Calculated properties

Formula, Space group, Theory, Mean linear thermal expansion coefficient at 300 K from r2SCAN [ppm/°C], "Mean linear CTE (300–1000 K, r2SCAN) [ppm/°C]", Average Grüneisen parameter at 300 K (r2SCAN), Constant-volume thermal pressure coefficient at 300 K from the r2SCAN functional [MPa/K], "α_a (300 K, r2SCAN) [ppm/°C]", r2SCAN lattice thermal expansion coefficient (1/b)(db/dT) at 300 K [ppm/°C]
tetragonal Nb3Se2, I4/mmm, "r²SCAN+rVV10, quasi-harmonic to first order", 8.26, 8.4, 0.63, 1.26, 9.0, 9.0